Computed values

compound	symmetry	case	functional	remark	result
NiAs-type AlP	P63/mmc	Ir substituting for Al, 4.17% Ir	r²SCAN	-	near-Fermi-level density of states (DOS, window half-width ≈ 0.4 eV) 0.122 states/eV per atom
Ta2PtAl3	R-3m	-	GGA-PBEsol	-	near-Fermi-level density of states (DOS, window half-width ≈ 0.4 eV) 0.476 states/eV per atom
Ta4Mo5	I4/mmm	point defect Zr_Ta, 1 in every 12 substituted	OFR2	-	near-Fermi-level density of states (DOS, window half-width ≈ 0.4 eV) 0.712 states/eV per atom
TaIrSi	Pnma	point defect Al_Si, 1 in every 8 substituted	r²SCAN	-	near-Fermi-level density of states (DOS, window half-width ≈ 0.4 eV) 0.334 states/eV per atom
PdNi3GeSi3	R3	Pt substituting for Pd, 1 in 4	SG4	-	near-Fermi-level density of states (DOS, window half-width ≈ 0.4 eV) 0.401 states/eV per atom
HfAsP	P4/nmm	vanadium atom occupying a hafnium lattice site, 1 in every 8 substituted	GGA-PBEsol	-	near-Fermi-level density of states (DOS, window half-width ≈ 0.4 eV) 0.349 states/eV per atom
Ba2SrV3O9	P-3m1	-	GGA-PBEsol	-	near-Fermi-level density of states (DOS, window half-width ≈ 0.4 eV) 0.355 states/eV per atom
Hf2Ta3VC6	P3m1	point defect v_Ta[0] (site 2 of 3), 48-atom supercell	r²SCAN	-	near-Fermi-level density of states (DOS, window half-width ≈ 0.4 eV) 0.260 states/eV per atom
WGe2	I4/mmm	point defect Sc_W, 1 in every 9 substituted	r2SCAN+SOC	-	near-Fermi-level density of states (DOS, window half-width ≈ 0.4 eV) 0.263 states/eV per atom
Y2Cu2Te	P-6m2	Co substituting for Cu (site 2 of 2), 1 in 12	GGA-PBEsol	-	near-Fermi-level density of states (DOS, window half-width ≈ 0.4 eV) 0.648 states/eV per atom
Rh3Pt5	C2	-	GGA-PBEsol	-	near-Fermi-level density of states (DOS, window half-width ≈ 0.4 eV) 1.564 states/eV per atom
TiNiAl2	P3m1	Pt substituting for Ni, 1 in 9	GGA-PBEsol	-	near-Fermi-level density of states (DOS, window half-width ≈ 0.4 eV) 0.666 states/eV per atom
In3Sn	Pm-3m	point defect V_In[0], 32-atom supercell	DFT-LDA	doubtful	near-Fermi-level density of states (DOS, window half-width ≈ 0.4 eV) 0.536 states/eV per atom
TiSnPt2Se8	P3m1	-	rVV10	-	near-Fermi-level density of states (DOS, window half-width ≈ 0.4 eV) 0.301 states/eV per atom
Ba2RhAgN	P4/mmm	point defect P_N, 1 in every 6 substituted	r2SCAN+rVV10	-	near-Fermi-level density of states (DOS, window half-width ≈ 0.4 eV) 0.391 states/eV per atom
TiVInC	P-3m1	-	DFT-LDA	-	near-Fermi-level density of states (DOS, window half-width ≈ 0.4 eV) 0.547 states/eV per atom
famatinite-type Cu3AsSe4	-	point defect P_Se, 1 in every 16 substituted	GGA-PBEsol	-	near-Fermi-level density of states (DOS, window half-width ≈ 0.4 eV) 0.395 states/eV per atom
URe2	P6_3/mmc	-	r²SCAN	-	near-Fermi-level density of states (DOS, window half-width ≈ 0.4 eV) 1.650 states/eV per atom
Mg3Y2Cu	P63/mmc	-	HSE	-	near-Fermi-level density of states (DOS, window half-width ≈ 0.4 eV) 0.788 states/eV per atom
Pd4PtNiGe3	P1	point defect Pt_Ge[0] (site 3 of 3), 27-atom supercell	GGA-PBEsol	-	near-Fermi-level density of states (DOS, window half-width ≈ 0.4 eV) 0.474 states/eV per atom
TiNbCN	P-6m2	point defect P_C (next to 5 Nb), 16.7% P-doped	r²SCAN	-	near-Fermi-level density of states (DOS, window half-width ≈ 0.4 eV) 0.460 states/eV per atom
SrNiCu2	R3m	point defect V_Sr[0], 32-atom supercell	HSE	-	near-Fermi-level density of states (DOS, window half-width ≈ 0.4 eV) 0.330 states/eV per atom
BaNb7O9	P4/mmm	Ga substituting for Nb (site 3 of 3), 1 in 14	r²SCAN	-	near-Fermi-level density of states (DOS, window half-width ≈ 0.4 eV) 0.231 states/eV per atom
LaMnFeSi2	I-4m2	point defect Si_Mn[0], 25-atom supercell	HSEsol	-	near-Fermi-level density of states (DOS, window half-width ≈ 0.4 eV) 0.308 states/eV per atom; electron spin polarization in an energy window around EF -28.48 %; total spin magnetic moment of the cell 28.18 Bohr magnetons; maximum site-projected spin moment 3.802 Bohr magnetons